Simulation summary

When ordered BaTe₀.₈Se₀.₂ (Immm, orthorhombic) (T = 600 K) is calculated with r²SCAN+rVV10, the cubic forces at classical thermal displacements percent of harmonic is 29, the four phonon percent of heat carrying phonons scattering is 24 and the tunnelling percent of conductivity is 13.

When TlNdMo₂O₈ (P4/nnc, tetragonal) (T = 300 K) is calculated with r2SCAN, the median free path (heat carriers) is 2.9 nm, the median speed (heat carriers) is 1.5 km/s and the median lifetime (heat carriers) is 1.8 ps.

We ran r²SCAN+U on AgCo2F6 (P-1) and found that its rms displacement along one axis at 298 K (Ag) is 0.094 Å, its rms displacement along one axis at 298 K (Co) is 0.099 Å and its rms displacement along one axis at 298 K (F) is 0.124 Å.

When Ba₃MoO₆ (R3̄, rhombohedral) is calculated with r2SCAN (remark: without LO-TO splitting), the highest zone-center phonon frequency is 732 cm⁻¹.